Computed values

Task: estimate the r2SCAN+rVV10 on rescaled rev-vdW-DF2 geometries result for inward hopping of O at the Si termination of tetragonal WSi2(112) (1.2 O atoms/nm², from the lowest-energy site within 2.15 Å below the surface to the lowest-energy site at a depth of 2.15–4.3 Å) (remark: not checked against measurements; a host atom moved far off its site; not the effective barrier, as the route passes a lower minimum that would trap the atom).
Answer: saddle-point energy relative to the initial site, ZPE not included 1.22 eV

Task: estimate the r2SCAN+rVV10 on rescaled rev-vdW-DF2 geometries result for H diffusion toward the surface at the Si-terminated (021) face of C49-phase TiSi2 (axes a < c < b, the most weakly bound atom of an adsorbed layer of 9.8 H atoms/nm² (8 per cell), with the others left on the surface, from its most stable site up to 2.37 Å deep to that on the surface) (remark: not checked against measurements; the real surface would probably be partly covered by its own adatoms; metastable, as a structure with another adatom moved lies lower; not the effective barrier, as the route passes a lower minimum that would trap the atom).
Answer: saddle-point energy relative to the initial site, ZPE not included 0.06 eV

Task: estimate the rev-vdW-DF2 result for O out-diffusion at Al-terminated Al3Ta(110) (1.4 O/nm², most stable site at 2.15–5 Å depth → most stable site at depth ≤ 2.15 Å) (remark: not checked against measurements; not the effective barrier, as the route passes a lower minimum that would trap the atom).
Answer: saddle-point energy relative to the initial site, ZPE not included 0.41 eV

Task: estimate the rev-vdW-DF2 result for penetration of atomic nitrogen into the aluminum-terminated (100) surface of RuAl (adsorbed nitrogen at 9.8 atoms per nm² (7 per cell), only the most loosely bound atom below the surface, moving from its most favorable site at most 2.15 Å deep to the most favorable one between 2.15 and 4.3 Å deep) (remark: not checked against measurements; the saddle leads to a state with another adatom moved; not the effective barrier, as the route passes a lower minimum that would trap the atom).
Answer: saddle-point energy relative to the initial site, ZPE not included 1.80 eV

Q: What does RPBE on rescaled rev-vdW-DF2 geometries give for penetration of atomic fluorine into the silicon-terminated (10-12) surface of TaSi2 (adsorbed fluorine at 9.8 atoms per nm² (10 per cell), only the most loosely bound atom below the surface, moving from its most favorable site at most 2.15 Å deep to the most favorable one between 2.15 and 4.3 Å deep) (remark: not checked against measurements; the layer reconstructs the surface, and other reconstructions may be lower; metastable, as a structure with a displaced host atom lies over 1 eV lower; the saddle leads to a state with a displaced host atom; not the effective barrier, as the route passes a lower minimum that would trap the atom)?
A: The saddle-point energy relative to the initial site, ZPE not included is 0.90 eV.

Task: estimate the r2SCAN+rVV10 on rescaled rev-vdW-DF2 geometries result for O out-diffusion at the Si/Ti-terminated TiSi(210) surface (axes b < c < a, the most weakly bound atom of an adsorbed layer of 5.1 O atoms/nm² (5 per cell), with the others left on the surface, from its most stable site 2.15 to 4.3 Å deep to that up to 2.15 Å deep) (remark: not checked against measurements; not the effective barrier, as the route passes a lower minimum that would trap the atom).
Answer: saddle-point energy relative to the initial site, ZPE not included 0.65 eV